Simulation summary

## α-quartz SiO₂, P_{Si}–v_{O} pair, net spin 0 μB at charge +1 and 1 μB at charge 0, in a metastable form at charge 0
HISS results
remark: such values missed their lab check
Franck–Condon shift dFC in charge state +1, from the geometry of charge state 0: 2.30 eV
mean number of phonons emitted (Huang–Rhys factor) on relaxing in charge state +1 from the charge 0 geometry: 87
effective phonon energy ħΩ in charge state +1, along the +1/0 configuration coordinate: 23 meV
Franck–Condon shift dFC in charge state 0, from the geometry of charge state +1: 2.43 eV
mean number of phonons emitted (Huang–Rhys factor) on relaxing in charge state 0 from the charge +1 geometry: 88
effective phonon energy ħΩ in charge state 0, along the +1/0 configuration coordinate: 25 meV

## β-Si₃N₄, Zr_{Si}, net spin 1 μB at charge -1 and 0 μB at charge -2
r²SCAN results
remark: such values missed their lab check
Franck–Condon shift dFC in charge state -1, from the geometry of charge state -2: 1.47 eV
mean number of phonons emitted (Huang–Rhys factor) on relaxing in charge state -1 from the charge -2 geometry: 30
effective phonon energy ħΩ in charge state -1, along the -1/-2 configuration coordinate: 45 meV
Franck–Condon shift dFC in charge state -2, from the geometry of charge state -1: 1.02 eV
mean number of phonons emitted (Huang–Rhys factor) on relaxing in charge state -2 from the charge -1 geometry: 19
effective phonon energy ħΩ in charge state -2, along the -1/-2 configuration coordinate: 46 meV

## monoclinic HfO₂, Se_{O}, on the O site with 3 Hf neighbours at a mean 2.08 Å, net spin 1 μB at charge +3 and 0 μB at charge +2
DD-r2SCAN results
remark: it has rearranged away from the named sites; one charge is never the lowest (negative U); such values missed their lab check
Franck–Condon shift dFC in charge state +3, from the geometry of charge state +2: 1.15 eV
mean number of phonons emitted (Huang–Rhys factor) on relaxing in charge state +3 from the charge +2 geometry: 35
effective phonon energy ħΩ in charge state +3, along the +3/+2 configuration coordinate: 27 meV
Franck–Condon shift dFC in charge state +2, from the geometry of charge state +3: 1.16 eV
mean number of phonons emitted (Huang–Rhys factor) on relaxing in charge state +2 from the charge +3 geometry: 41
effective phonon energy ħΩ in charge state +2, along the +3/+2 configuration coordinate: 23 meV

## β-SiC, v_{Si}, net spin 1 μB at charge +1 and 0 μB at charge 0
r²SCAN results
remark: the same atoms are lower as another defect; may be a broken-symmetry spin state; the spin is unsure; one charge would lose its carrier to a band; depends on the cell's size; from an extrapolated curve; such values missed their lab check
Franck–Condon shift dFC in charge state +1, from the geometry of charge state 0: 0.12 eV
mean number of phonons emitted (Huang–Rhys factor) on relaxing in charge state +1 from the charge 0 geometry: 1.3